Simulation summary

Q: What does HSE12+SOC give for HfIrCu (space group #63)?
A: The DOS near E<sub>F</sub> (about ±0.2 eV) is 0.392 states/eV per atom.

Q: What does PET-MAD-S 1.6 (machine-learned potential) give for At$_6$Cs$_2$K$_3$Rb (space group Cm)?
A: The K<sub>0</sub> is 8 GPa.